BaMnIrAs2 [I-4m2], (100) surface, 5.9 Å thick film | HSE06 (remark: not the ground state) | DOS near EF (about ±0.2 eV): 0.270 states/eV per atom | DOS spin polarization near EF: 39.23 % | highest spin magnetic moment among all atomic sites: 4.140 Bohr magnetons
Rb2K2Mg4BiSb3 [I4mm] | PET-OMAD-S (machine-learned potential) | cell volume per atom: 32.6 Å3/atom